{"compound": "InTe", "space_group": "I4/mcm", "system": "(101) surface, 5.4 Å film", "method": "PBEsol", "mean NN distance [Å]": 2.883, "vertical distance between the film's topmost and bottommost nuclei [Å]": 3.497, "minimum nearest-neighbour distance [Å]": 2.796}
{"compound": "β-strontium disilicide (110) surface", "system": "6.2 Å thin film", "method": "PBEsol", "mean NN distance [Å]": 2.594, "vertical distance between the film's topmost and bottommost nuclei [Å]": 4.735, "minimum nearest-neighbour distance [Å]": 2.303}